With DFT-r2SCAN, we obtain for Ag2ZnSiS4 [Pc] a lattice thermal conductivity along [001] at 300 K obtained by solving the BTE with r2SCAN force constants of 0.61 W/(m·K).

Calculations on Pb2PtO4 [Pbam] with DFT-r2SCAN yield a net magnetization of 0.00 μ_B/atom.